Computed values

| crystal | case | functional | remark | ground-state partial charge on sulfur from Bader analysis [e] | change in S Bader charge relative to the perfect crystal [e] |
|---|---|---|---|---|---|
| cubic ZnS | vacancy–H defect pair (v_Zn–H_i), charge -1, atom: S with 1 H at 1.36 Å and 3 Zn at 2.38 to 2.39 Å, 1.4 Å from the defect | DFT-r2SCAN | leaves out electrons in basins with no nucleus | -0.49 | 0.45 |